At the PBEsol level, CuAgCoBr<sub>4</sub> (copper silver cobalt bromide) in I-4, no. 82 shows a mean atomic volume of 26.3 Å³/atom.
At the r²SCAN level, ScAu<sub>2</sub>Si<sub>2</sub> (scandium gold silicide) in I4/mmm, no. 139 shows a frequency of the lowest Γ-point optical mode (negative values denote imaginary frequencies) of 31.27 cm⁻¹.
According to r2SCAN+rVV10, the Ca-Rh-Ni compound Ca<sub>2</sub>Rh<sub>3</sub>Ni in R-3m, no. 166 (under uniaxial strain of +1% in the [1-100] direction) has a mean atomic volume of 16.8 Å³/atom.
At the PBEsol level, Fe3O4 in Fd-3m (at 5 GPa) shows a frequency of the lowest Γ-point optical mode (negative values denote imaginary frequencies) of 172.9 cm⁻¹.
At the HSE06+D3(BJ) level, SbNTe in P2<sub>1</sub>/c, no. 14 shows a theoretical band-gap energy of 1.10 eV.
According to r²SCAN, Zn5S2Te3 in Imm2 has a theoretical band-gap energy of 1.33 eV.
At the LDA level, PtPd5As in P4/mmm shows an average DOS within approximately ±0.2 eV of the Fermi level of 0.726 states/eV per atom.
According to LDA, Ga2GeS in R-3m has a theoretical band-gap energy of 0.00 eV.
According to r²SCAN, LiSc<sub>2</sub>AuO<sub>2</sub>Te<sub>2</sub> in P-4m2, no. 115 has a density ρ of 6.737 g/cm3, a mean nearest-neighbour (NN) spacing of 2.450 angstrom, a unit-cell edge length a of 3.846 angstrom, a unit-cell parameter c of 9.683 angstrom and an average Sc-site bond length (4 nearest neighbors) of 2.135 angstrom.
At the PBEsol0 level, KMgPCl<sub>6</sub> in P312, no. 149 shows a theoretical direct band gap of 4.794 eV.
At the r²SCAN level, Hf2WPd in Cmmm shows an average DOS within approximately ±0.4 eV of the Fermi level of 0.659 states/eV per atom.
According to BEEF-vdW, the Ca-Pt-Bi compound CaPt<sub>5</sub>Bi<sub>6</sub> in R32, no. 155 has a mean atomic volume of 25.9 Å³/atom.
At the PBEsol+D3(BJ) level, Be<sub>2</sub>Ge<sub>2</sub>PBiAs<sub>2</sub> in C2, no. 5 shows a mean atomic volume of 20.1 Å³/atom.
According to r2SCAN+rVV10, corundum-type diindium trisulfide has an energy relative to the C2/m phase of -15.93 meV/atom.
According to r²SCAN, AuCuGa<sub>2</sub>Te<sub>3</sub>Se in Cm, no. 8 has a highest Γ-point phonon frequency of the simulation cell of 226.8 cm⁻¹ and an energy relative to the composition-weighted average of AuCuGa<sub>2</sub>Te<sub>4</sub> and AuCuGa<sub>2</sub>Se<sub>4</sub> in their I-42m forms of 10.16 meV/atom.
At the r²SCAN level, the La-Ni-Zn compound LaNi<sub>4</sub>Zn in Cmmm, no. 65 (keeping the LaPd<sub>4</sub>Zn lattice) (remark: without LO-TO splitting) shows a maximum zone-center phonon frequency (no LO-TO splitting) of 178 cm⁻¹.
According to PET-OMAD-S (machine-learned potential), the Ni-Cu-Al compound Ni<sub>2</sub>CuAl in Pmmm, no. 47 has a Hill shear modulus of 79.11 GPa, a VRH Young's modulus of 205.8 GPa, a Hill-averaged Poisson ratio of 0.301, a longitudinal sound speed in the polycrystalline material of 6.009 km/s, a transverse sound velocity v<sub>t</sub> of the polycrystalline aggregate of 3.208 km/s and a Θ<sub>D</sub> (elastic) of 476.5 K.
According to r2SCAN0, SbS in P-3m1, no. 164 (shear strain of +0.75% between the [11-20] and [0001] directions) has a theoretical band-gap energy of 0.00 eV.
According to r²SCAN, ScKTe<sub>2</sub> (scandium potassium telluride) in P-42<sub>1</sub>m, no. 113 has a heat of formation of -1.23 eV atom⁻¹.
At the PET-OMat-S (machine-learned potential) level, the Zr-Ir-Ga compound ZrIrGa<sub>5</sub> in P4/mmm, no. 123 shows a C44 of 51.54 GPa, a Hill-averaged Poisson ratio of 0.306, a longitudinal sound speed in the polycrystalline material of 4.504 km/s, a transverse sound velocity v<sub>t</sub> of the polycrystalline aggregate of 2.379 km/s and a Θ<sub>D</sub> (elastic) of 304.8 K.
At the GFN1-xTB (tight binding) level, In<sub>2</sub>Al<sub>2</sub>P<sub>3</sub>As in R3m, no. 160 (under uniaxial strain of -1% in the [0001] direction) shows a mean atomic volume of 23.6 Å³/atom.
At the PBEsol level, the Hf-Ir-Co compound Hf<sub>2</sub>IrCo<sub>3</sub> in R-3m, no. 166 (remark: doubtful: it relaxed to a cell whose proportions differ from the given one's by over 8%; without LO-TO splitting) shows a maximum zone-center phonon frequency (no LO-TO splitting) of 319 cm⁻¹.
According to PBEsol, ZrTiGe2O8 in Immm (at 5 GPa) (remark: without LO-TO splitting) has a maximum zone-center phonon frequency (no LO-TO splitting) of 833 cm⁻¹.
According to HSE06, ordered ZnS<sub>0.5</sub>Te<sub>0.5</sub> in R3m, no. 160 (shear strain of +5.4% between the [0001] and [1-100] directions) has a frequency of the lowest Γ-point optical mode (negative values denote imaginary frequencies) of 36.08 cm⁻¹.